{"formula": "sapphire (alumina)", "case": "H-C pair (Hᵢ–C_O), net magnetization 1 μB (q = -2), 0 μB (q = -3)", "xc": "r2SCAN + one-dimensional multiphonon theory with HSE06 coupling", "remark": "one charge is never the lowest (negative U); the pair isn't bound at some charges; the carrier changes its orbital on the way; from an extrapolated curve; other routes probably dominate; such values missed their lab check badly, and real capture can be far faster", "σp (direct multiphonon, 300 K, q = -3) [cm²]": 4.8e-22}
{"formula": "α-cristobalite SiO₂(101) surface with 4.9 single silanol groups per nm²", "case": "band of the torsion of OH bonded to Hf (one mode per cell) at the reacting site before the step Hf-O-H* + Zr(NMe2)4 → Hf-O-Zr(NMe2)3* + HNMe2 (earlier: HfCl4 binds at O-H and loses Cl as HCl, then H2O replaces the grafted group's Cl with OH, releasing HCl (three times)), computational cell 1.6 nm² in area", "xc": "rev-vdW-DF2", "remark": "not checked against measurements; less sure, as it couples to atoms that were held", "infrared intensity per cell for polarization perpendicular to the surface [km/mol]": 18}